DFT results

Ru (space group P63/mmc), Cu-Cu pair (Cu on Ru's site), 96-site supercell, 2.69 Å apart, on lattice sites 2.71 Å apart, sharing 4 host neighbours
functional: RPBE on rescaled r²SCAN geometries
remark: the same calculation in r2SCAN missed its lab check on indium's pairs in Cu and Ag
binding energy (positive for attraction): 0.198 eV

one Ca atom on free-standing monolayer 1H-WS2 with O in place of one S of the upper face
functional: r²SCAN+rVV10
remark: this method missed its lab check
E_sheet + E_free atom − E_sheet+atom at the most stable site: 1.99 eV
transition-state energy relative to the isolated atom, for passage through the sheet: 5.24 eV
energy at the most stable site relative to bulk Ca: 0.25 eV
ΔETS for passing through the sheet (ref. bulk Ca): 7.47 eV
most favorable site energy, adatom on the perfect sheet as reference: -0.77 eV
energy of the penetration transition state referenced to the adatom on the pristine sheet: 6.45 eV

one Pb atom on free-standing monolayer 1T-HfS2 with one S vacancy in the upper face
functional: r²SCAN+rVV10
remark: this method missed its lab check
E_sheet + E_free atom − E_sheet+atom at the most stable site: 2.92 eV
transition-state energy relative to the isolated atom, for passage through the sheet: 1.79 eV
energy at the most stable site relative to bulk Pb: 0.18 eV
ΔETS for passing through the sheet (ref. bulk Pb): 4.89 eV
most favorable site energy, adatom on the perfect sheet as reference: -1.08 eV
energy of the penetration transition state referenced to the adatom on the pristine sheet: 3.63 eV

CuAl2 (space group I4/mcm), Mn-F pair (Mn on Cu's site and interstitial F), θ phase structure, 96-site supercell, 4.24 Å apart, sharing no host neighbours, F beside 2 Al
functional: r²SCAN
remark: not checked against measurements; the functionals find different magnetic states
binding energy (positive for attraction): -0.019 eV

isolated Pb atom on defective free-standing ML GaSe (one V_Se, upper face)
functional: HSE06+rVV10 on r²SCAN+rVV10 geometries
remark: the same calculation in r2SCAN+rVV10 missed its lab check; may not be converged
E_sheet + E_free atom − E_sheet+atom at the most stable site: 2.75 eV
transition-state energy relative to the isolated atom, for passage through the sheet: -0.21 eV
most favorable site energy, adatom on the perfect sheet as reference: -1.95 eV
energy of the penetration transition state referenced to the adatom on the pristine sheet: 0.60 eV

copper (Cu) (space group #225), pair of substitutional manganese (replacing copper) and interstitial oxygen atoms, periodic simulation cell of 108 sites
functional: PBEsol on rescaled r²SCAN geometries
remark: not checked against measurements
binding energy (most stable structure identified, positive for attraction and negative for repulsion): 0.531 eV

Mo (space group Im-3m), Mn-H pair (Mn on Mo's site and interstitial H), 108-site supercell, 2.80 Å apart, sharing 2 host neighbours, H beside 4 Mo
functional: PBEsol on rescaled r²SCAN geometries
remark: not checked against measurements; the functionals find different magnetic states
binding energy (positive for attraction): 0.059 eV

one B atom on free-standing monolayer 1H-WSe2 with two Se vacancies, one in each face and as close as they can be
functional: HSE06-D3(BJ) on r²SCAN+rVV10 geometries
remark: barely checked against measurements
atomic binding energy at the strongest binding site (free-atom reference, exothermic positive): 6.01 eV
lowest-energy-site energy relative to adsorption on the pristine layer: -3.94 eV

one V atom on free-standing monolayer 1H-WS2 with a vacancy of one W and three of its S neighbours (cut from the upper face)
functional: rev-vdW-DF2 on r²SCAN+rVV10 geometries
remark: the same calculation in r2SCAN+rVV10 missed its lab check
E_sheet + E_free atom − E_sheet+atom at the most stable site: 7.07 eV
most favorable site energy, adatom on the perfect sheet as reference: -4.86 eV

isolated Zr atom on defective free-standing ML InSe (one V_Se, upper face)
functional: rev-vdW-DF2 on r²SCAN+rVV10 geometries
remark: the same calculation in r2SCAN+rVV10 missed its lab check
E_sheet + E_free atom − E_sheet+atom at the most stable site: 5.67 eV
transition-state energy relative to the isolated atom, for passage through the sheet: -4.09 eV
most favorable site energy, adatom on the perfect sheet as reference: -3.24 eV
energy of the penetration transition state referenced to the adatom on the pristine sheet: -1.67 eV

nickel monoaluminide (NiAl) (space group #221), complex of substitutional Cu_Ni with off-centre O_Ni, CsCl-type structure, 108-site supercell, pair separation 3.30 Å, lattice-site separation 4.05 Å, 2 shared host neighbors, O coordinated by 4 Al and 1 Ni
functional: RPBE on rescaled r²SCAN geometries
remark: not checked against measurements; may include binding to the vacancy beside O
binding energy (positive for attraction): -0.025 eV

one V atom on free-standing monolayer 1T-TiS2 with one S vacancy in the upper face
functional: HSE06+rVV10 on r²SCAN+rVV10 geometries
remark: the same calculation in r2SCAN+rVV10 missed its lab check; a lower state that displaces an atom of the sheet isn't counted
E_sheet + E_free atom − E_sheet+atom at the most stable site: 4.10 eV
most favorable site energy, adatom on the perfect sheet as reference: -0.03 eV

lone C atom on free-standing monolayer h-BN with a four-atom defect hole consisting of one B site and its three neighbouring sites
functional: r²SCAN+rVV10
remark: barely checked against measurements
atomic binding energy at the strongest binding site (free-atom reference, exothermic positive): 6.05 eV
lowest-energy-site energy relative to adsorption on the pristine layer: -4.99 eV

one Li atom on free-standing pristine graphene, at 2% biaxial tension
functional: HSE06+rVV10 on r²SCAN+rVV10 geometries
remark: the same calculation in r2SCAN+rVV10 missed its lab check
E_sheet + E_free atom − E_sheet+atom at the most stable site: 1.52 eV
transition-state energy relative to the isolated atom, for passage through the sheet: 5.13 eV

single Ga atom on freestanding 1T-HfSe₂ monolayer with two Se vacancies at nearest sites on opposite faces
functional: rev-vdW-DF2 on r²SCAN+rVV10 geometries
remark: the same calculation in r2SCAN+rVV10 missed its lab check; the empty opening is metastable
E_sheet + E_free atom − E_sheet+atom at the most stable site: 2.40 eV
most favorable site energy, adatom on the perfect sheet as reference: -0.15 eV

lone N atom on free-standing monolayer h-BN with a four-atom defect hole consisting of one B site and its three neighbouring sites
functional: rev-vdW-DF2 on r²SCAN+rVV10 geometries
remark: barely checked against measurements
atomic binding energy at the strongest binding site (free-atom reference, exothermic positive): 6.40 eV
energy relative to ½ N₂, at its deepest site: -1.29 eV
lowest-energy-site energy relative to adsorption on the pristine layer: -5.89 eV

Co (space group Fm-3m), F-O pair (F off-centre on a vacant Co site and interstitial O), 108-site supercell, 2.43 Å apart, sharing no host neighbours, F beside 4 Co, O beside 5 Co
functional: RPBE on rescaled r²SCAN geometries
remark: not checked against measurements; may include binding to the vacancy beside F; the interaction reaches far, so further shells and periodic images may matter
binding energy (positive for attraction): 1.038 eV

elemental rhodium (Rh) (space group #225), interstitial carbon paired with off-centre substitutional fluorine on the rhodium site, 108-site supercell, C–F distance 3.75 Å, no shared host neighbors, C coordinated by 6 Rh and F by 3 Rh
functional: r²SCAN
remark: not checked against measurements; may include binding to the vacancy beside F
binding energy (positive for attraction): 0.279 eV

one S atom on freestanding graphene bearing a divacancy whose 4 pore-rim carbon atoms have been exchanged for N
functional: RPBE-D3(0) on r²SCAN+rVV10 geometries
remark: barely checked against measurements
atomic binding energy at the strongest binding site (free-atom reference, exothermic positive): 1.55 eV
lowest-energy-site energy relative to adsorption on the pristine layer: -0.94 eV

aluminium (Al) (space group #225), pair of substitutional cobalt (replacing aluminum) and interstitial nitrogen atoms, 108-site cell, d_pair = 3.46 Å, 2 host neighbors in common, CN(N–Al) = 4
functional: RPBE on rescaled r²SCAN geometries
remark: not checked against measurements; may not be converged with the k-mesh
binding energy (positive for attraction): -0.029 eV

NiSi (space group Pnma), Pt-C pair (Pt on Ni's site and C off-centre on a vacant Ni site), MnP type structure, 96-site supercell, 3.37 Å apart, on lattice sites 2.69 Å apart, sharing 1 host neighbour, C beside 4 Si and 1 Ni
functional: r²SCAN
remark: not checked against measurements; may include binding to the vacancy beside C; the interaction reaches far, so further shells and periodic images may matter
binding energy (positive for attraction): -0.092 eV

one Br atom on free-standing graphene with a six-atom hole (one ring) whose 6 rim atoms each carry one H
functional: rev-vdW-DF2 on r²SCAN+rVV10 geometries
remark: barely checked against measurements
atomic binding energy at the strongest binding site (free-atom reference, exothermic positive): 1.39 eV
energy relative to ½ Br₂, at its deepest site: -0.15 eV
lowest-energy-site energy relative to adsorption on the pristine layer: -0.53 eV

Pb single atom + V_Se(top) + V_Se(bottom), same column, in free-standing 1H-MoSe₂ monolayer
functional: r²SCAN+rVV10
remark: this method missed its lab check
E_sheet + E_free atom − E_sheet+atom at the most stable site: 3.00 eV
energy at the most stable site relative to bulk Pb: 0.10 eV
most favorable site energy, adatom on the perfect sheet as reference: -1.95 eV

ruthenium monoaluminide (RuAl) (space group #221), C-H interstitial pair, CsCl-type structure, 108-site supercell, separation 3.10 Å, 1 shared host neighbour, C with 2 Al and 4 Ru neighbours, H with 2 Ru and 2 Al neighbours
functional: PBEsol on rescaled r²SCAN geometries
remark: not checked against measurements
binding energy (positive for attraction): -0.019 eV